First-principles data

HSE06 predicts that orthorhombic CdAl2SiP4 (Pmn2_1) has a computed least direct gap of 2.63 eV and a computed band gap with spin-orbit coupling of 2.40 eV.

r²SCAN predicts that hexagonal La2CuGa3 (P-6m2) has a shear modulus of 34 GPa and a Young's modulus of 88 GPa.

r2SCAN+U gives tetragonal Ni15AlO16 (P4/mmm) a net magnetic moment of 0.0 μB/atom.

r²SCAN gives the (331) surface of half-Heusler MnCoSb (F-43m) a surface energy of 1.4 J/m2.

r²SCAN gives the (001) surface of CsRbSn2P2 (Pmc21) a surface energy of 0.3 J/m2.

r²SCAN gives rhombohedral Li6Mg5Ni14Cu4Bi16 (R-3m) a formation energy of -0.1 eV/atom.

band alignment in G0W0 (on r2SCAN's bands) predicts that monoclinic Li5V4O12F (102) (P2_1/c) (remark: the crystal distorts in a learned potential) has an ionisation energy by G0W0 of 8.73 eV, an electron affinity by G0W0 of 4.28 eV, a barrier for holes from rutile TiO2 by G0W0 of 0.55 eV, a limiting barrier from rutile TiO2 by G0W0 of 0.50 eV and a barrier for electrons from rutile TiO2 by G0W0 at the most stable face of 0.50 eV.

r2SCAN+rVV10 gives orthorhombic BeGaAsTe (Pmn2_1) a density of 5.21 g/cm³, an energy above competing phases of 11 meV/atom and a cohesive energy of 3.56 eV/atom.

r2SCAN+rVV10 gives orthorhombic InAs (indium(III) arsenide) (Pnnm) a computed band gap of 0.5 eV. In the lab, InAs (phase not stated) shows a band gap of 0.36 eV (typical value).

r2SCAN+rVV10 gives monoclinic AlB3O6 (aluminum metaborate) (P2_1/c) a density of 2.85 g/cm³, an energy above competing phases of 52 meV/atom and a cohesive energy of 6.69 eV/atom.

GGA-PBEsol predicts that orthorhombic Nb3GaAl8 (Immm) has a net magnetic moment of 0.0 μB/atom.

HSE06 predicts that monoclinic ScSnF5·H2O (Cm) has a computed band gap of 5.0 eV.

r2SCAN+rVV10 predicts that triclinic In31MoSe40S8 (P1) has a largest atomic moment of 1.87 μB, a magnetisation of 0.00 T and a lead of parallel spins over the best other order of -3 meV per magnetic atom.

r2SCAN+rVV10 predicts that rhombohedral Sn3Sb2Te3 (R3m) has a formation energy of -0.2 eV/atom.

r²SCAN gives orthorhombic Nb5MoC6 (Cmcm) a states at Fermi level of 0.188 per eV per atom.

GGA-PBEsol predicts that yttrium zirconate pyrochlore has a computed band gap of 2.8 eV.